p(2×2) asymmetric-dimer reconstruction of clean Si(100), surface Si atom (bonded to 3 Si, and to O of the adsorbate; 0.2 Å below the adsorbate-free surface's top heavy atom) beside reacted SiMe3(OMe) (split into C3H9OSi (on Si) and CH3 (on Si)), coverage 0.85 × 10¹⁴ cm⁻² | HSE06 ΔSCF on r2SCAN+rVV10 geometries (remark: its lab check passed, but had no case like this; other products may be lower) | silicon 2p3/2 ionisation energy referred to the adsorbate-free surface's vacuum level after calibration against a single measured line: 105.30 eV | Si 2p3/2 chemical shift referenced to the substrate's own Si 2p3/2 line: 1.00 eV
clean NiSi(010) (Pnma setting, b the shortest axis), surface Si atom (bonded to 4 Ni and Si, and to Cl of the adsorbate; 0.1 Å above the adsorbate-free surface's top heavy atom) beside reacted SiH3Cl (split into SiH3 (on Ni and Si) and Cl (on Si)), coverage 0.89 × 10¹⁴ cm⁻² | r2SCAN ΔSCF on r2SCAN+rVV10 geometries (remark: its lab check passed, but had no case like this; the thin slab distorts; the surface is metastable, as it has a lower form; other products may be lower) | Fermi-referenced Si 2p3/2 XPS binding energy calibrated to a single measured peak: 99.87 eV | Si 2p3/2 chemical shift referenced to the substrate's own Si 2p3/2 line: 0.30 eV | initial-state Si 2p3/2 chemical shift referenced to the substrate signal: 0.22 eV | final-state component of the Si 2p3/2 CLS (referenced to the substrate line): 0.08 eV
(101) surface of α-cristobalite SiO₂ with a single-silanol density of 4.9 nm⁻², Si atom (in C6H18N3Si; bonded to 3 N, and to O of the surface) of the adsorbed product of the step O-H* + SiH(NMe2)3 → O-Si(NMe2)3* + H2, coverage 0.61 × 10¹⁴ cm⁻² | PBEsol ΔSCF on r2SCAN+rVV10 geometries (remark: its lab check passed, but had no case like this; the product may have lower forms) | silicon 2p3/2 ionisation energy referred to the adsorbate-free surface's vacuum level after calibration against a single measured line: 106.89 eV | Si 2p3/2 chemical shift referenced to the substrate's own Si 2p3/2 line: -1.51 eV